According to HSE06, a nearest-neighbor $\mathrm{Mg_{Si}}$–$\mathrm{B_{Si}}$ pair in 4H-SiC (No. 186) (4H polytype, charge 0, spin 3/2, on the quasi-cubic site of Si and the quasi-cubic site of Si, about C1 symmetry, nucleus: C with 1 B at 1.77 Å and 3 Si at 1.89 to 1.90 Å, 2.62 Å from the atom with the most spin) (remark: the ground state is unsure) has a smallest-magnitude principal value of the ¹³C hyperfine tensor of 14.3 MHz, a principal ¹³C hyperfine coupling constant of intermediate magnitude of 14.7 MHz, a ¹³C hyperfine tensor eigenvalue with the largest absolute value of 24.6 MHz and a core contribution to A$_{iso}$(¹³C) of -3.77 MHz. At the r2SCAN level, an O atom (bonded to 1 In and 2 Ga; 2.82 Å from the defect) at interstitial H (charge -1; as H on metal; nearest metals Ga at 1.5 Å, Ga at 2.6 Å, Ga at 2.7 Å, In at 2.8 Å and Ga at 3.1 Å) in amorphous In-Ga-O with In:Ga = 1:5 (remark: such values missed their lab check; a learned potential made the glass; usually not the lowest form at this charge; includes a lasting rearrangement of the glass; the sign means little, as η is near 1) shows a ¹⁷O quadrupole coupling constant (C_Q) of 4.84 MHz and a η (EFG) of 0.92. At the PBEsol on r2SCAN geometries level, vacancy-mediated migration of Os in Ta (No. 229) (on Ta's site, paired with a vacancy of Ta) (remark: not checked against measurements) shows an activation energy for migration in three dimensions of 2.20 eV, a peak energy of the highest impurity–vacancy exchange step, measured from the most strongly bound impurity–vacancy pair of 2.20 eV and a solute–vacancy binding energy (positive = attractive) of 0.28 eV. At the PBEsol on HSE06 geometries level, an O vacancy (charge +2; 4.6 Å into the amorphous SiO2 from the interface; nearest its centre are O at 2.5 Å, O at 2.8 Å and Si at 3.2 Å) in a stack of SiO2 on 4H-SiC(1-100) (remark: atoms' shifts narrowly missed their lab check; one small model of the interface; atoms move off their sites) shows a defect-induced initial-state O 1s core-level shift for one atom 3.8 Å from the defect center of 0.97 eV, an initial-state O 1s core-electron binding energy shift (ΔCEBE) induced by the defect on one atom lying 3.9 Å from its centre, the 3rd of 3 classes at that radius from highest to lowest value of 0.53 eV, a defect-induced ΔE$_B$(O 1s) (initial state, one atom 3.9 Å from the defect center, 2nd highest of 3 distinct values there) of 0.74 eV, a change in O 1s binding energy on introducing the defect (initial-state model, single-atom value, highest among 3 kinds of site 3.9 Å from the defect centre) of 0.90 eV and a defect-induced initial-state Si 2p core-level shift for one atom 3.9 Å from the defect center of 1.17 eV. At the ωB97M-V//r2SCAN+rVV10 level, aniline adsorbed on GaN(0001), with H on three in four of the top Ga atoms (coverage 0.95 per nm², intact) (remark: not checked against measurements; the slab has an unscreened polarization field; a bond of the surface opens) shows a binding energy to the surface (negative if bound) of -2.06 eV. According to r2SCAN, $\mathrm{Sr_{Te}}$ in α-TeO$_2$ has a net atomic charge of Sr from Bader analysis, defect charge state 0 of 1.68 e and a net atomic charge of Sr from Bader analysis, defect charge state -2 of 1.65 e. At the rev-vdW-DF2 level, an ordered monolayer of the thiol C12H26S (R-SH → RS* + H*, R = dodecyl, H* on a surface anion) on bare tetragonal SrTiO3(001), TiO2-ended (remark: this kind of calculation missed its lab check; at one density or more, protons moved, so the layer isn't quite the equation's product) shows a surface coverage giving the lowest energy per molecule, out of 3.3 and 4.95 of 4.95 molecules/nm². At the LAK with a full core hole on r2SCAN geometries level, an O atom (neighbours Ga at 1.84 Å (which has 4 O), Zn at 1.97 Å (4 O), In at 2.08 Å (6 O)) in a-InGaZnO$_4$ (cooling rate 270 K/ps) (defect-free, quenched sample 6, 1 eV broadening, energy scale calibrated to ZnO's measured peak) (remark: such values missed their lab check; a learned potential made the glass) shows an O K-edge XANES onset energy at σ = 0.25 Mb of 531.69 eV, an O K-edge XAS centroid (528–548 eV) of 538.92 eV, an energy of the 1st of 3 peaks in the oxygen K-edge X-ray absorption spectrum of 533.6 eV, an absorption peak position E$_{peak}$ at the O K edge (peak 2 of 3) of 538.1 eV and an O K-edge photoabsorption peak location (no. 3 of 3) of 544.1 eV. According to PBE0-D3(BJ)//ωB97X-D3(BJ), gas-phase ligand exchange between PtH(CH$_3$)(CO)$_2$ and AlH$_3$ to form PtH$_2$(CO)$_2$ and AlH$_2$(CH$_3$) (remark: not checked against measurements) has a reaction enthalpy ΔH$_r$ (298 K) of -53.1 kJ mol⁻¹. At the r2SCAN level, interstitial In near the a-Al$_2$O$_3$/a-InGaZn$_4$O$_7$ interface (4.6 Å into the amorphous Al2O3 from interface 1, bonded to 5 O at charge +3, bonded to 1 Al + 3 O at charge +1) (remark: one site in one model; includes a wider rearrangement of the stack; not converged with the cell's size; the same calculation in HSE06 missed its lab check) shows an effective correlation energy U (negative for negative-U behavior), charge state +2 of -1.22 eV. At the HSE06 on r2SCAN geometries level, an O atom (bonded to 4 In at 2.18 to 2.28 Å) (the lower in coupling of 2 such) in amorphous In-Zn-O with In:Zn = 5:1 (defect-free, quenched sample 6) (remark: such values missed their lab check; a learned potential made the glass) shows a ¹⁷O quadrupole coupling constant (C_Q) of -2.91 MHz. At the harmonic transition-state theory on optB88-vdW//rev-vdW-DF2 level, the reaction AlH3(N(CH3)3)* → AlH3* + N(CH3)3* on Al/Rh-terminated RhAl(110) precovered with 3.0 CH2CHCH2 per nm² (1.01 nm² cell) (remark: the same calculation in rev-vdW-DF2 missed its lab check on clean surfaces' barriers; only an estimate, as no saddle converged; may be too fast, as any rise to the separated fragments isn't counted) shows a 200 °C forward rate constant, log10(k/s⁻¹) of 6.8, a 300 °C forward rate constant, log10(k/s⁻¹) of 8.0, a 400 °C forward rate constant, log10(k/s⁻¹) of 8.9 and a common logarithm of the reaction probability per surface collision from the gas phase at 300 °C, layer blocking not included of 0.0. According to a mean-field microkinetic model on r2SCAN+rVV10//rev-vdW-DF2 (worse than guessing on published processes), HfN-on-HfN(100) thermal ALD (Hf/N-terminated starting surface, HfF$_4$ pulse then (CH$_3$)$_3$CNH$_2$ pulse) (doses: 10 Pa for 2 s then 100 Pa for 10 s, with 5 s purges) (remark: this model missed its lab check; the model lacks some of a nitride's states, so a lack of growth may be false; no growth of HfN; that may be false, as this functional puts deposition too far uphill) has a net number of Hf atoms deposited per unit area per cycle at 400 °C of 0.00 atoms/nm² and a net number of N atoms deposited per unit area per cycle at 400 °C of 0.00 atoms/nm². According to HSE06 + transition-state theory with a kT/h prefactor, a Si dangling bond (backed by two Si and one Ge, a model of the Pb1 centre) near the interface of SiO2 on Si0.5Ge0.5(001) strained to Si (1.0 Å into the Si0.5Ge0.5 from interface 1, total charge 0, reaction: Si• + H2O → Si-OH + H) (remark: one path at one site in one model; the bonds that change differ from those named; the released atom ends up bonded, not free; an end point may not be fully relaxed; not checked against measurements) has a decadic logarithm of the forward rate constant in 1/s, corrected for zero-point energy, at 125 °C of -6.8 and a decadic logarithm of the forward rate constant in 1/s, corrected for zero-point energy, at 400 °C of 1.5. According to HSE06 on r2SCAN geometries, an O atom (bonded to 2 In and 1 Ga; 3.19 Å from the defect) at an O vacancy with one H 2.6 Å away (charge -1; as H on metal; the missing O was bonded to 2 In and 1 Ga; the metals nearest to the vacant site are In at 1.4 Å, In at 1.9 Å, Ga at 2.2 Å, In at 3.4 Å and In at 3.4 Å) in amorphous In-Ga oxide (In:Ga = 2:1) (remark: such values missed their lab check; a learned potential made the glass; metals trap two of the electrons, and in HSE06 such forms are almost never as stable as charge +1) has a ¹⁷O quadrupole coupling constant (C_Q) of 4.11 MHz. According to DD-PBE0 on HSE06 geometries, a nearest-neighbor $\mathrm{Zn_{Ga}}$–$\mathrm{Mg_{Ga}}$ pair in β-Ga$_2$O$_3$ (No. 12) (charge 0, spin 1, on the Ga site with 4 O at a mean 1.84 Å and the Ga site with 6 O at a mean 2.00 Å, about C1 symmetry, nucleus: O with 3 Ga at 1.87 to 2.00 Å, 3.97 Å from the atom with the most spin) (remark: the ground state is unsure) has a ¹⁷O Fermi contact term of -23.7 MHz, an anisotropic ¹⁷O hyperfine coupling constant b (A∥ = a + 2b) of -17.1 MHz, a ¹⁷O quadrupole coupling constant of 1.91 MHz and a ∫(ρ↑ − ρ↓) dV over the atom's Voronoi cell of 0.199 electrons. According to HSE06 on r2SCAN geometries, P on As's site at the Ga core of the 30° Shockley partial in GaAs (F-43m) (Burgers vector 1/6⟨112⟩, line along ⟨110⟩, glide plane (111), core structure: glide set, with its core atoms paired along the line, one defect per 16.0 Å of line) (remark: the same calculation in r2SCAN missed its lab check in Si) has a segregation energy to the dislocation with E$_F$ at VBM + 0.42 eV, sign chosen so that positive means attraction of 0.10 eV and a segregation energy to the dislocation with E$_F$ at VBM + 1.27 eV, sign chosen so that positive means attraction of 0.08 eV. According to r2SCAN on r2SCAN+rVV10 geometries, an F atom (bonded to C) of intact adsorbed CF on Ru(0001) with 1 ML of H in fcc sites (coverage 0.99 per nm²) (remark: at best metastable, as a reacted form is lower; a bond of the surface opens) has a ground-state QTAIM charge of F of -0.65 e, a Bader charge on core-ionised F, counting the hole's positive charge of 0.01 e and a number of electrons gained by the adsorbate on core-hole formation from Bader analysis, which overestimates the charge transfer of 0.77. At the HSE06 ΔSCF on r2SCAN geometries level, $\mathrm{Pt_{Ti}}$ in rutile (TiO$_2$) (charge -2, atom: O with 2 Ti at 1.89 Å and 1 Pt at 2.05 Å, 2.1 Å from the defect) (remark: such values missed their lab check; the ground state's spin is unsure) shows a ΔBE(O 1s) vs. defect-free bulk of 0.12 eV. At the ωB97M-V/SMD//B3LYP-D4 with 12 explicit outer waters level, the reaction of [Ru(C$_2$H$_7$NO)(H$_2$O)$_4$]²⁺ with C$_2$H$_7$NO in water to give [Ru(C$_2$H$_7$NO)$_2$(H$_2$O)$_2$]²⁺ and 2 H$_2$O (ligand, in any protonation state: ethanolamine) (remark: this method missed its lab check; the method's mean absolute error on like measurements is 2.5 log units) shows a log10 of the association constant at 25 °C of 10.0 and a standard reaction free energy ΔG° at 25 °C of -57.3 kJ mol⁻¹. At the r2SCAN level, an O atom (bonded to 1 In, 1 Ga and 1 Zn; 3.22 Å from the defect) at an O vacancy (charge 0; the missing O was bonded to 1 In and 3 Zn; nearest metals Zn at 1.5 Å, Zn at 1.6 Å, Zn at 1.6 Å, In at 2.4 Å and Zn at 3.6 Å) in In-Ga-Zn oxide (amorphous, 1:1:4 metal atomic ratio) (remark: not checked against measurements; a learned potential made the glass; with the core hole its sign may differ) shows an O 1s binding energy shift without final-state effects, relative to the O average in the defect-free film of -0.40 eV and a defect-induced initial-state shift in the O 1s binding energy of the same atom of 0.20 eV. At the r2SCAN level, CuI (No. 216) (in tension along [110], other stresses relaxed) (remark: past the first instability in r2SCAN) shows a transverse strain perpendicular to the loading direction and to [001] at 17.5% tensile strain of 2.3 %, a transverse strain perpendicular to the loading direction and to [001] at 20% tensile strain of 2.7 %, a transverse strain perpendicular to the loading direction and to [001] at 22.5% tensile strain of 3.2 % and a transverse strain perpendicular to the loading direction and to [001] at 25% tensile strain of 3.4 %. At the LC-ωPBE-D3(BJ)/SMD//B3LYP-D4 level, HF$_2$⁻-mediated Si–Si scission of SiH$_3$-SiH$_3$ (a cluster representing silicon) in aqueous medium (4 further explicit waters, etchant at 1 mol/L, associative path) (remark: this method missed its lab check) shows a Gibbs free energy barrier at 25 °C (largest rise from the reactants or any preceding minimum) of 110.6 kJ mol⁻¹ and a decadic logarithm of the Eyring–Polanyi rate per bond in s⁻¹ at 25 °C with etchant at 1 mol dm⁻³ of -6.6. According to optB88-vdW//rev-vdW-DF2, the reaction Al(CH3CH(CH2)CH3)I* → Al(CH3CH(CH2)CH3)* + I* on Al-terminated D023-ZrAl3(110) (remark: the same calculation in rev-vdW-DF2 missed its lab check) has an intrinsic activation energy of the surface step, from the adsorbed reactant of 0.03 eV. At the r2SCAN level, Nb (No. 229) (in shear on (110) along [001], other stresses relaxed) (remark: not checked against measurements; the structure may change to another form before the highest stress; in r2SCAN an instability sets in before the peak) shows an engineering shear strain γ$_m$ corresponding to the stress maximum of 38.5 %. According to r2SCAN, Ge-doped InSb (F-43m, 9.0×10²⁰ cm⁻³, 6.25% of Sb sites substituted) (periodic array of neutral dopants, at the undoped r2SCAN+rVV10 lattice, no spin-orbit coupling) (remark: not checked against measurements) has an energy of the VBM above the Fermi level for the undoped host at the same hole concentration, assuming rigid bands of 0.307 eV and a Fermi-level density of states N(E$_F$) for the same number of holes in rigid host bands of 4.8e+21 per eV per cm³. According to r2SCAN + one-dimensional multiphonon theory with HSE06 coupling, $\mathrm{As_{O}}$ in baddeleyite (ZrO$_2$) (on the O site with 4 Zr neighbours at a mean 2.21 Å, net spin 0 μB at charge +5 and 1 μB at charge +4, in a metastable form at charge +5) (remark: it has rearranged away from the named sites; one charge is never the lowest (negative U); an unsure charge correction; the carrier changes its orbital on the way; the host also self-traps holes; the repulsion is overstated; such values missed their lab check badly, and real capture can be far faster) has a σ$_p$ (direct multiphonon, 300 K, q = +4) of 1.8e-23 cm². At the r2SCAN+rVV10//rev-vdW-DF2 level, the decomposition Al(CH$_3$CH(CH$_2$)CH$_3$)2(EtCp)(a) → Al(CH$_3$CH(CH$_2$)CH$_3$)2(a) + EtCp(a) on the (100) facet of NiAl, Al-terminated (remark: this method puts whole depositions too far uphill; a bond is so stretched that an adsorbate may be little more than its pieces; an adsorbate's ring lies on the surface, and has nearly left its metal) shows an energy of reaction with all species adsorbed separately of -1.01 eV. At the ωB97X-D3(BJ) level, the gas-phase ligand exchange Ti(CH3)2Cp2 + SiH2Cl2 → Ti(CH3)Cp2Cl + SiH2ClCH3 shows a length of the reacting Ti–C bond in the first reactant of 2.14 Å, a Mayer bond order of the reacting Ti-C bond in the first reactant of 1.11, a net charge on the Ti atom in reactant 1 by Hirshfeld partitioning of 0.34 e, a length of the reacting Si–Cl bond in the second reactant of 2.04 Å, a MBO of the reacting Si–Cl bond in reactant 2 of 1.18 and a q(Si) (Hirshfeld, second reactant) of 0.35 e. At the LAK with a full core hole on r2SCAN geometries level, an O atom (neighbours Ga at 1.82 Å (which has 4 O), Zn at 1.91 Å (4 O), Ga at 1.92 Å (5 O)) in amorphous Ga-Zn oxide (Ga:Zn = 5:1) (defect-free, quenched sample 4, 1 eV broadening, energy scale calibrated to ZnO's measured peak) (remark: such values missed their lab check; a learned potential made the glass) shows an O K-edge XANES onset energy at σ = 0.25 Mb of 532.63 eV, an O K-edge XAS centroid (528–548 eV) of 539.13 eV, an energy of the 1st of 4 peaks in the oxygen K-edge X-ray absorption spectrum of 535.1 eV, an absorption peak position E$_{peak}$ at the O K edge (peak 2 of 4) of 539.6 eV, an O K-edge photoabsorption peak location (no. 3 of 4) of 541.7 eV and an energy of the 4th of 4 peaks in the oxygen K-edge X-ray absorption spectrum of 545.9 eV. According to HSE06, $\mathrm{Re_{Cd}}$ in greenockite (CdS) has a PL FWHM (300 K, electron capture, initial charge +2) of 0.30 eV. At the RPBE on r2SCAN geometries level, $\mathrm{Li_{i}}$ in MoC (No. 187) (remark: not checked against measurements) shows a heat of solution of Li from bulk lithium of 2.50 eV.